Simulation summary

Crystal & System & Functional & Remark & Bond length Mo-O [Å] & Shortest bond length Mo-Mo [Å] & Longest bond length Mo-Mo [Å] & Bond length Mo-Cl (to the adsorbate) [Å] \\
\hline
Mo(110), with half a layer of O in threefold hollows (2×1) & surface Mo atom (bonded to O and 10 Mo, and to Cl of the adsorbate; 1.1 Å below the adsorbate-free surface's top heavy atom) beside intact adsorbed AlMe2Cl, coverage 0.89 per nm² & r2SCAN+rVV10 & at best metastable, as a reacted form is lower & 2.06 & 2.61 & 3.19 & 2.61 \\